Crystal & Case & Theory & Remark & Result \\
\hline
interface-adjacent O vacancy in the SiO2/4H-SiC(1-100) heterostructure & 1.3 Å deep in the a-SiO2 layer measured from interface 1, bonded to 2 Si & HSE & one site in one model; this method missed its lab check & isotropic Si-29 hyperfine coupling constant of the atom with the largest spin density, charge state +1 -1147.4 MHz \\
an O vacancy with added Cl near the interface of Al2O3 on Si(001) & 0.2 Å into the amorphous Al2O3 from interface 1, the upper (001) face of Si against Al2O3 & HSE & one site in one model; this method missed its lab check & isotropic Si-29 hyperfine coupling constant of the atom with the largest spin density, charge state 0 -360.1 MHz \\
O-vacancy center plus extra S in the near-interface region of the HfO2/Si(001) structure & located 0.3 Å into the amorphous HfO2 film from interface 1, the upper (001) silicon surface & HSE & one site in one model; this method missed its lab check & isotropic Si-29 hyperfine coupling constant of the atom with the largest spin density, charge state +1 -304.3 MHz \\
H interstitial near the SiO2/Si(001) interface (model 3) & distance to interface 1 = 1.3 Å, in a-SiO2, CN(Si) = 1 at q = +1, CN(Si) = 1 at q = -1 & HSE & one site in one model; its rebonding leaves an atom further out short of a bond; the H stays a proton, with its electrons on the stack's own atoms; this method missed its lab check & isotropic Si-29 hyperfine coupling constant of the atom with the largest spin density, charge state 0 -202.5 MHz \\
a Si vacancy near the interface of HfO2/SiO2 on Si0.75Ge0.25(001) strained to Si & 4.5 Å into the Si0.75Ge0.25 from interface 4, the lower (001) face of Si0.75Ge0.25 against SiO2, at a site bonded to 1 Ge + 3 Si & HSE & one site in one model; this method missed its lab check & isotropic Si-29 hyperfine coupling constant of the atom with the largest spin density, charge state -1 -425.8 MHz \\
an O vacancy with added 2 H near the interface of Si4O5N2 on Si(001) & 0.3 Å into the amorphous Si4O5N2 from interface 1 & HSE & one site in one model; its depth differs with its charge; this method missed its lab check & isotropic Si-29 hyperfine coupling constant of the atom with the largest spin density, charge state +1 -236.4 MHz \\
an N vacancy near the interface of Si3N4 on GaN(1-100) & 1.3 Å into the amorphous Si3N4 from interface 2, at a site bonded to 3 Si & HSE & one site in one model; the defect moves or rebonds away from this site; this method missed its lab check & isotropic Si-29 hyperfine coupling constant of the atom with the largest spin density, charge state +2 -1047.7 MHz \\
missing O atom near the interface of amorphous ZrO2 with amorphous SiO2 & site in the amorphous ZrO2 film, 0.6 Å off interface 2, bonds to 1 silicon and 2 zirconium & HSE & one site in one model; this method missed its lab check & isotropic Si-29 hyperfine coupling constant of the atom with the largest spin density, charge state +1 -576.3 MHz \\
V_Si + 2 H near the Si3N4/Si(001) interface & depth in Si = 1.2 Å, relative to interface 1 & HSE & one site in one model; this method missed its lab check & isotropic Si-29 hyperfine coupling constant of the atom with the largest spin density, charge state +1 -115.4 MHz \\
H at an O vacancy near the interface of HfO2/SiO2 on Si(001) (structural model 2) & located 1.0 Å into the amorphous SiO2 film from interface 1, the upper (001) silicon surface & HSE & one site in one model; this method missed its lab check & isotropic Si-29 hyperfine coupling constant of the atom with the largest spin density, charge state 0 -452.3 MHz \\
interstitial H near the interface of SiO2 on relaxed Si0.5Ge0.5(001) & in Si0.5Ge0.5, 8.6 Å from interface 1, bonds to 2 Si in charge state +1, to 1 Si in charge state -1 & HSE & one site in one model; this method missed its lab check & isotropic Si-29 hyperfine coupling constant of the atom with the largest spin density, charge state 0 -184.5 MHz \\
Se on Si's site near the interface of pseudomorphic Si0.75Ge0.25 on Si(001) & 2.0 Å into the Si from interface 1, at a site bonded to 4 Si & HSE & one site in one model; this method missed its lab check & isotropic Si-29 hyperfine coupling constant of the atom with the largest spin density, charge state +1 -48.7 MHz \\